Calculated properties

Crystal, Space group, Method, Result
Hf5VSb2, I4/mcm, r2SCAN, quadrupole coupling size (Sb) 196 MHz; highest NQR line (Sb) 53.4 MHz
Rb6BrCl2F3, C2/m, r2SCAN+rVV10, quadrupole coupling size (Cl) 3.16 MHz; highest NQR line (Cl) 1.58 MHz
Ca2MgIr4Sn3, P-4m2, r2SCAN, quadrupole coupling size (Mg) 0.979 MHz; highest NQR line (Mg) 0.294 MHz
NaAu3Ge, Pa-3, r2SCAN, quadrupole coupling size (Ge) 17.5 MHz; highest NQR line (Ge) 2.92 MHz
Sc2Mn2Sn2C, C2/m, r2SCAN, quadrupole coupling size (Mn) 49.9 MHz; highest NQR line (Mn) 14.9 MHz; field gradient Vzz (Sn) -15.4 ×10²¹ V/m²; field gradient's asymmetry (Sn) 0.64; field gradient Vzz (C) -0.63 ×10²¹ V/m²; field gradient's asymmetry (C) 0.49
Ho5Ni2Sb, I4/mcm, r2SCAN, quadrupole coupling size (Sb) 8.35 MHz; highest NQR line (Sb) 2.50 MHz
Cs2K2CdSb2, R-3m, r2SCAN+rVV10, quadrupole coupling size (K) 3.86 MHz; highest NQR line (K) 1.93 MHz; field gradient Vzz (Cd) -27.5 ×10²¹ V/m²; field gradient's asymmetry (Cd) 0.00; field gradient Vzz (Sb) 15.7 ×10²¹ V/m²; field gradient's asymmetry (Sb) 0.00
LaPd4Al, Cmmm, r2SCAN, quadrupole coupling size (Al) 9.66 MHz; highest NQR line (Al) 2.61 MHz
LiCuHg2Br6, P1, r2SCAN+rVV10, quadrupole coupling size (Cu) 44.0 MHz; highest NQR line (Cu) 22.0 MHz
Ca2Ru3Ir2B4, Fmmm, r2SCAN, quadrupole coupling size (B) 1.02 MHz; highest NQR line (B) 0.514 MHz
CoIr3Ga4, I4/mmm, r2SCAN, quadrupole coupling size (Ga) 5.90 MHz; highest NQR line (Ga) 3.01 MHz
Pt2PdGa, Fmmm, r2SCAN, quadrupole coupling size (Ga) 16.5 MHz; highest NQR line (Ga) 8.53 MHz
NbV3Mo2, P4/mmm, r2SCAN, quadrupole coupling size (Mo) 0.274 MHz; highest NQR line (Mo) 0.082 MHz
niobium(IV) sulfide, Cmcm, r2SCAN+rVV10, quadrupole coupling size (S) 6.04 MHz; highest NQR line (S) 3.02 MHz
C6HCl6N, Pbcm, r2SCAN+rVV10, quadrupole coupling size (N) 4.64 MHz; highest NQR line (N) 3.51 MHz
MgPd5Bi, P4/mmm, r2SCAN, quadrupole coupling size (Bi) 230 MHz; highest NQR line (Bi) 38.3 MHz
NiIr2Cu, P4mm, r2SCAN, quadrupole coupling size (Cu) 4.21 MHz; highest NQR line (Cu) 2.11 MHz
caesium chlorate, R3m, r2SCAN, quadrupole coupling size (Cl) 56.0 MHz; highest NQR line (Cl) 28.0 MHz; field gradient Vzz (O) 18.7 ×10²¹ V/m²; field gradient's asymmetry (O) 0.08; quadrupole coupling size (O) 11.6 MHz; highest NQR line (O) 3.46 MHz
K2InGa3I6, C2/m, r2SCAN+rVV10, quadrupole coupling size (In) 13.5 MHz; highest NQR line (In) 2.24 MHz
Cs2LiH3, Cmcm, r2SCAN, quadrupole coupling size (Li) 0.112 MHz; highest NQR line (Li) 0.060 MHz
Sc2RuGe, P4/mmm, r2SCAN, quadrupole coupling size (Ru) 70.4 MHz; highest NQR line (Ru) 21.1 MHz; field gradient Vzz (Ge) 0.25 ×10²¹ V/m²; field gradient's asymmetry (Ge) 0.00; quadrupole coupling size (Ge) 1.16 MHz; highest NQR line (Ge) 0.194 MHz
KNbOI4, C2, r2SCAN+rVV10, quadrupole coupling size (Nb) 103 MHz; highest NQR line (Nb) 17.2 MHz; field gradient Vzz (O) -2.01 ×10²¹ V/m²; field gradient's asymmetry (O) 0.21; quadrupole coupling size (O) 1.25 MHz; highest NQR line (O) 0.371 MHz
Sc2HfZr, R3m, r2SCAN, quadrupole coupling size (Zr) 12.7 MHz; highest NQR line (Zr) 3.82 MHz
LiGa2SbO6, C2/c, r2SCAN, quadrupole coupling size (Ga) 27.7 MHz; highest NQR line (Ga) 15.4 MHz; field gradient Vzz (Sb) -11.1 ×10²¹ V/m²; field gradient's asymmetry (Sb) 0.39; quadrupole coupling size (Sb) 145 MHz; highest NQR line (Sb) 42.4 MHz
Na2SrAg2Sb2, R-3m, r2SCAN+rVV10, quadrupole coupling size (Sb) 116 MHz; highest NQR line (Sb) 34.8 MHz
HfZr2TiN4, P2/m, r2SCAN, quadrupole coupling size (Ti) 1.25 MHz; highest NQR line (Ti) 0.265 MHz
KNaLi2(SO4)2, P212121, r2SCAN, quadrupole coupling size (Na) 1.99 MHz; highest NQR line (Na) 1.14 MHz
Ti4GaAlO2, P-6m2, r2SCAN, quadrupole coupling size (Al) 13.1 MHz; highest NQR line (Al) 3.92 MHz; field gradient Vzz (O) -0.37 ×10²¹ V/m²; field gradient's asymmetry (O) 0.00; quadrupole coupling size (O) 0.229 MHz; highest NQR line (O) 0.069 MHz
Ba2CaAu3Bi4, P-4m2, r2SCAN+rVV10, quadrupole coupling size (Ca) 0.876 MHz; highest NQR line (Ca) 0.188 MHz
C11H7ClFN3O, P-1, r2SCAN+rVV10, quadrupole coupling size (Cl) 68.9 MHz; highest NQR line (Cl) 34.5 MHz; field gradient Vzz (F) 27.3 ×10²¹ V/m²; field gradient's asymmetry (F) 0.21
LaAc2ThBi4, P2/m, r2SCAN+rVV10, quadrupole coupling size (Th) 143 MHz; highest NQR line (Th) 42.5 MHz
SrNiSnAs, Cmcm, r2SCAN, quadrupole coupling size (As) 170 MHz; highest NQR line (As) 89.7 MHz